Calculated properties

Within vdW-DF-C09, GaAgSeTe (P4/mmm, No. 123) is found to have an electronic density of states near the Fermi level (within about 0.2 eV) of 0.441 states/eV per atom and a ⟨vF⟩ of 7.877 10⁵ m/s.

Within r2SCAN+rVV10, NbTaB₂ (Amm2, No. 38) is found to have an electronic density of states near the Fermi level (within about 0.2 eV) of 0.211 states/eV per atom.

molybdenum monophosphide (P6₃/mmc, No. 194) (+3% biaxial strain parallel to (0001)) was studied in DFT (LDA), where its lowest zone-center optical phonon frequency (negative if imaginary) equals 177.1 cm⁻¹.

Within DFT-PBEsol, Zr₃HfS₈ (I-42m, No. 121) (under an applied pressure of 0.5 GPa) is found to have a hole conductivity effective mass (directional harmonic mean) of 0.400 m_e.

Within PBE+D3(BJ), Sb₂PClI₂ (Pmc2₁, No. 26) (same cell size and shape as Sb₂AsClI₂) (remark: doubtful) is found to have an average electron effective mass of 0.50 m_e.

Within DFT-PBE, Sn₂ZnGeO₄ (Cm, No. 8) is found to have a unit-cell edge length a of 5.491 Å, a cell parameter along the b axis of 5.458 Å, a unit cell dimension c of 9.426 Å, a density of 5.343 g/cm^3, a mean nearest-neighbor separation of 2.055 Å and a β angle of the conventional unit cell of 104.8 deg.

Within DFT-PBE, AlGa₂P₃ (C222, No. 21) is found to have a unit-cell edge length a of 5.506 Å, a cell parameter along the b axis of 16.52 Å, a unit cell dimension c of 5.504 Å, a density of 3.442 g/cm^3, a mean nearest-neighbor separation of 2.381 Å and a shortest Al nearest-neighbour distance of 2.379 Å.

Within PET-MAD-S 1.6 (machine-learned potential), SnSi₅C₆ (P3m1, No. 156) (remark: without LO-TO splitting) is found to have a highest Γ-point phonon frequency of 924 cm⁻¹.

Co₂Ru₂NbTa (Imm2, No. 44) (-1% [010] uniaxial strain) was studied in DFT (r2SCAN), where its distance from Ta to its farthest first-shell neighbor equals 3.007 Å and its average strain perpendicular to the loading direction equals 0.351 %.

Within DFT-PBEsol, antiperovskite SnSc₃C is found to have a unit-cell edge length a of 4.480 Å, a density of 4.906 g/cm^3 and a mean nearest-neighbor separation of 2.425 Å. In the lab, it shows a = 4.516 Å (cubic antiperovskite).

Within DFT-PBEsol, Ti₂ZrPb₃O₉ (P4mm, No. 99) (-3% biaxial strain parallel to (001)) is found to have a calculated min. direct gap of 2.701 eV.

Within DFT-PBE, TiHfPb₂O₆ (P4mm, No. 99) (under an applied pressure of 5 GPa) is found to have a mean atomic volume of 13.2 Å3/atom.

HfTiMoN3 (P3m1) was studied in DFT-PBEsol, where its formation energy equals -1.40 eV/atom.

Within DFT (LDA), AlInS₃ (R32, No. 155) is found to have a mean atomic volume of 19.3 Å3/atom.

CoNiGeSi (Pmm2) (-1% biaxial strain in the (100) plane) was studied in DFT-PBEsol, where its mean atomic volume equals 11.7 Å3/atom.

GaInAsCl (R3m, No. 160) was studied in optB88-vdW, where its mean atomic volume equals 29.9 Å3/atom.